Calculated properties

Formula, Symmetry, System, Functional, Remark, Result
rhombohedral BaTiO3, R3m, interstitial H, HSE06, further charges may be stable, (+/0) donor level above the valence band 3.44 eV; (+/0) donor level below the conduction band 0.76 eV
orthorhombic yttrium oxytungstate, "P2₁2₁2₁, #19", "Cl_O, 4a position with (x, y, z) = (0.18, 0.64, 0.82)", r2SCAN with HSE06 band edges, -, no. of unpaired electrons for defect charge +1 0.00; no. of unpaired electrons for defect charge 0 1
UGeS, P4/nmm, "(101) surface, ending in S over Ge", r²SCAN, -, γ_surf 0.99 J/m^2
fresnoite (Ba₂TiSi₂O₈), -, Ti_Si, r2SCAN with HSE06 band edges, further charges may be stable, no. of unpaired electrons for defect charge +2 0.00; no. of unpaired electrons for defect charge +1 1; no. of unpaired electrons for defect charge 0 0.00; no. of unpaired electrons for defect charge -1 1